DFT results

Calculations on the (0001) surface of Mo2Te3Se (space group P63/mmc) (slab: large) with the study of adsorption in HSE06 (starting from r2SCAN+rVV10's structures) yield an E_ads of CO (HSE06) of 0.01 eV.
Calculations on the O₃VY(121) surface (space group Pnma, no. 62) with the study of adsorption in HSE06 (starting from r2SCAN's structures) yield an E_ads of CO (HSE06) of -0.61 eV, an E_ads of H₂O (HSE06) of -1.06 eV and a CO adsorption energy minus H₂O adsorption energy with the HSE06 hybrid functional of 0.45 eV.
Calculations on the NbW₄(112̄0) surface (space group R3̄m, no. 166) with the study of adsorption in HSE06 (starting from r2SCAN's structures) yield an E_ads of CO (HSE06) of -2.188 eV.
With the study of adsorption in HSE06 (starting from r2SCAN's structures), we obtain for the BeLa₃S₇Sc(112̄0) surface (space group P6₃, no. 173) an E_ads of CO (HSE06) of -0.36 eV.
Calculations on the (210) surface of LaTiTaO6 (space group Pna21) (slab: large) with the study of adsorption in HSE06 (starting from r2SCAN's structures) yield an E_ads of CO (HSE06) of -0.45 eV.
With the study of adsorption in HSE06 (starting from r2SCAN's structures), we obtain for the scheelite-type GeO₄Zr(001) surface an E_ads of CO (HSE06) of -0.53 eV.
Calculations on the ordered W₀.₆₂₅Mo₀.₃₇₅(104) surface (space group P4/mmm, no. 123) with the study of adsorption in HSE06 (starting from r2SCAN's structures) yield an E_ads of CO (HSE06) of -2.172 eV.
With the study of adsorption in HSE06 (starting from r2SCAN+rVV10's structures), we obtain for the CsS₂Tb(0001) surface (space group P6₃/mmc, no. 194) an E_ads of CO (HSE06) of -0.21 eV.